low-density a-SiO$_2$, one CH4 molecule; transition-state theory on PBE0-D3(BJ) on r2SCAN+rVV10 geometries (remark: not checked against measurements; the glass is a bond-switching model; uncertain by an order of magnitude or more; a real film may be far more permeable); log10 of the permeability coefficient in mol/(m·s·Pa) at infinite dilution and 25 °C, median over 5 simulation cells: -17.1; log10 of the permeability coefficient in mol/(m·s·Pa) at infinite dilution and 200 °C, median over 5 simulation cells: -16.0; log10 of the permeability coefficient in mol/(m·s·Pa) at infinite dilution and 400 °C, median over 5 simulation cells: -15.4; log10 of the permeability coefficient in mol/(m·s·Pa) at infinite dilution and 900 °C, median over 5 simulation cells: -14.6
silicon oxycarbide (amorphous, 9 at% C, 0 at% H, model formula Si$_{42}$C$_{10}$O$_{64}$), one CO2 molecule, closest guest–host pair C···O at 2.52 Å, in one cell's bottleneck, bounded by a ring of 9 Si plus 9 O and centred 2.43 Å from the nearest atom of the glass without the guest; transition-state theory on r2SCAN+rVV10 (remark: not checked against measurements; the glass is a bond-switching model; may hold only below about 10^3 Pa; for the intact gas, which may also react with the glass; uncertain by an order of magnitude or more; a real film may be far more permeable); log₁₀[P/(mol m⁻¹ s⁻¹ Pa⁻¹)] (that cell, dilute gas, 25 °C): -18.8